Computed values

Ti2RhPtCu2Al2 (P-4m2), Ga-on-Pt substitution, 1 of 4 replaced
functional: r²SCAN+SOC
substitution energy: 1.82 eV

Nb2AlCo5 (C222)
functional: PBEsol+DMFT
largest long-lived d-shell local moment in the paramagnetic state: 0.586 μ_B
largest instantaneous d-shell magnetic moment: 1.738 μ_B
m*/m_band: 1.650

germania (GeO2) (C2/m), (001) slab, thickness t = 6.0 Å
functional: PBEsol
specific surface energy: 0.60 J/m^2

half-Heusler TiNiGe (F-43m), (110) surface, 7.9 Å film
functional: r²SCAN+rVV10
specific surface energy: 2.64 J/m^2

Hf2Te3 (R-3), neutral Hf vacancy (7-fold site), 30-atom cell, Te-rich
functional: PBEsol
defect formation energy: -0.42 eV

HgAl2Te2Se2 (P1)
functional: PBEsol
mean atomic volume: 28.5 Å³/atom

IrIn3 (Cmcm), Hg-on-In substitution (3-fold site), 1 of 18 replaced
functional: LDA
remark: doubtful: it includes the strain energy of another functional's geometry
substitution energy: 0.26 eV

Cu2Ni3Ge2 (R-3m)
functional: MACE-MPA-0 (machine-learned potential)
remark: without LO-TO splitting
highest-frequency Γ mode without LO–TO splitting: 274 cm⁻¹

Sr3CaCd4P6 (Cm)
functional: PBEsol+D3(BJ)
remark: doubtful: it includes the strain energy of another functional's geometry
E_form: -0.76 eV/atom

MgHg4STe4 (100) (Imm2), thickness t = 9.1 Å
functional: HSE06
calculated direct gap Eg,dir: 1.160 eV

La2YPt2 (P4/mbm), neutral O interstitial, 30 atoms/cell
functional: HSE06
D(E) averaged from about 0.4 eV below to about 0.4 eV above EF: 0.719 states/eV per atom

vacancy-ordered double perovskite cesium tellurium bromide, neutral Te vacancy, 36-atom supercell, elemental reference states
functional: SevenNet-0 (machine-learned potential)
defect formation energy: 3.26 eV